C<sub>12</sub>H<sub>11</sub>ClN<sub>2</sub>O (P2<sub>1</sub>, no. 4) by r²SCAN+rVV10 => bulk over shear modulus 2.38, longitudinal sound speed 3.35 km/s, transverse sound speed 1.74 km/s, mean sound speed 1.95 km/s, Debye temperature 272 K, minimum lattice thermal conductivity 0.84 W/(m K)
HfIrGa2 (Cmcm) by r²SCAN (remark: metallic, and in good metals electrons carry most of the heat) => bulk over shear modulus 2.64, longitudinal sound speed 4.41 km/s, transverse sound speed 2.21 km/s, mean sound speed 2.48 km/s, Debye temperature 291 K, minimum lattice thermal conductivity 0.76 W/(m K)